Calculated properties

compound  case  theory  remark  surface work function prior to functionalisation [eV]
bare Ir(111)  ordered monolayer of the sulfonic acid C18H38O3S (R-SO3H → RSO3* + ½ H2, R = octadecyl), 5.24 molecules per nm², 1 per cell  BEEF-vdW on rev-vdW-DF2 geometries  not checked against measurements  5.72
pristine (111) facet of Au  ordered monolayer of the amine C6H7N (R-NH2 → RNH2*, R = phenyl), 4.58 molecules per nm², 2 per cell  optB88-vdW on rev-vdW-DF2 geometries  not checked against measurements; noisy by about 0.05 eV; without the herringbone reconstruction  5.48
bare Ru(10-10)  ordered monolayer of the phosphonic acid C8H19O3P (R-PO(OH)2 → RPO3H* + ½ H2, R = octyl), 4.36 molecules per nm², 1 per cell  optB88-vdW on rev-vdW-DF2 geometries  not checked against measurements; noisy by about 0.05 eV  5.05
pristine (111) facet of Al  ordered monolayer of the phosphonic acid C12H27O3P (R-PO(OH)2 → RPO3H* + ½ H2, R = dodecyl), 4.84 molecules per nm², 1 per cell  optB88-vdW on rev-vdW-DF2 geometries  not checked against measurements; noisy by about 0.05 eV  4.26